Calculated properties

| crystal | space group | case | method | remark | result |
|---|---|---|---|---|---|
| gaseous AlH(NHMe) | - | name: hydrido(methylamido)aluminium | ωB97M-V without VV10//ωB97X-D3(BJ) | - | μ 1.08 D |
| PtSc2 | Pnma | r2SCAN-relaxed structure, b < a < c | HSE06 + Boltzmann transport with a constant mean free path | the same calculation in r2SCAN missed its lab check; so anisotropic that a polycrystal's value can lie far from the mean | nH(295 K) from the magnitude of the mean Hall coefficient 7.53 ×10²² cm⁻³; carrier Hall mobility normalised to a mean free path of 1 nm at 295 K 0.358 cm2/V·s |
| cycloocta-1,5-diene adlayer on Ir(211) | - | 1.09 nm² cell, cod: 1,5-cyclooctadiene | RPBE//rev-vdW-DF2 | not checked against measurements; a forced packing, past saturation | average binding energy per adsorbate at 3.7 per nm², with negative meaning bound 0.48 eV |
| low-density amorphous structure of InGaZnO4 at 4.75 grams per cubic centimetre | - | H atom (neighbours Ga at 1.59 Å (which has 3 O), Zn at 2.02 Å (4 O); nearest O at 2.46 and 2.69 Å) at an O vacancy holding one H (charge 0; as H on metal; the missing O was bonded to 2 In, 1 Ga and 1 Zn; nearest metals Zn at 2.0 Å, Ga at 2.2 Å, In at 2.6 Å, In at 2.9 Å and Ga at 3.2 Å) | r²SCAN | not checked against measurements; a learned potential made the glass; this form is never the stable one in HSE06 | isotropic ¹H HFCC 10.1 MHz; ¹H A-tensor principal value (smallest by absolute value) 9.1 MHz; principal ¹H hyperfine coupling constant of intermediate magnitude 9.4 MHz; principal hyperfine parameter Aii of ¹H (largest in magnitude) 11.8 MHz |